1. orthorhombic HfO$_{2}$ (No. 29), P$_{\mathrm{O}}$ defect, lattice site of multiplicity 4 and Wyckoff letter a, bonded to 3 Hf and 1 O, bond lengths averaging 2.21 Å: G0W0 from r2SCAN + r2SCAN relaxation energies (remark: a charge may not be stable; the host's gap may be too narrow; not converged with the cell's size; not checked against measurements) transition level above valence band (+1/0) 3.48 eV, transition level above valence band (0/-1) 3.38 eV
2. 4H-SiC, F$_{\mathrm{C}}$ defect, site 2b, first coordination shell 4 × Si, average site–Si distance 1.88 Å: G0W0 from r2SCAN + r2SCAN relaxation energies (remark: a charge may not be stable; the host's gap may be too narrow; not converged with the cell's size; not checked against measurements) transition level above valence band (+2/+1) 1.30 eV, transition level above valence band (0/-1) 3.13 eV